- MgRuRhSi (F-43m): r2SCAN+SOC (remark: doubtful: it includes the strain energy of another functional's geometry) E_f -0.63 eV atom⁻¹
- Ti3Pd5 (P4/mmm), Re substituting for Ti (Re_Ti) (next to 9 Pd and 5 Ti), 1-in-12 replacement: r²SCAN length of lattice vector a 3.253 Å, lattice parameter c 11.60 Å, average bond length at the dopant site (14 nearest neighbors) 2.923 Å, change in average atomic volume -0.361 %
- Sb4S2SeTe3 (Cm), sheet, 1 layer: HSE06+D3(BJ) (remark: doubtful) E_vac − E_CBM 4.92 eV
- Pd2Ni (I4/mmm), (001) surface, 21.8 Å film: r²SCAN DOS near EF (about ±0.2 eV) 0.980 states/eV per atom, spin polarization near the Fermi level -70.75 %, largest atomic spin magnetic moment 1.046 Bohr magnetons
- erbium oxyselenide (P-3m1), (11-20)-oriented surface, t_film = 3.7 Å: PBEsol E_vac − E_CBM 4.44 eV
- Ni3Sn2Sb2 (P1): r²SCAN length of lattice vector a 4.044 Å, b-axis lattice constant 5.275 Å, lattice parameter c 6.425 Å
- Ru2IrCuAl2 (P4/mmm): HSE06 DOS near EF (about ±0.2 eV) 0.557 states/eV per atom
- Ta10CoIr (C2/m): SevenNet-l3i5 (machine-learned potential) Voigt–Reuss–Hill shear modulus 36.41 GPa, Young's modulus (Voigt–Reuss–Hill average) 103.2 GPa, highest Γ-point phonon frequency of the simulation cell 197.0 cm^-1, energy of mixing ΔE_mix (reference states: Ta5Ir and Ta5Co, both in space group Cmmm) 1.080 meV atom⁻¹, Poisson's ratio (Voigt–Reuss–Hill average) 0.418, longitudinal wave speed cL in a polycrystal 3.959 km s⁻¹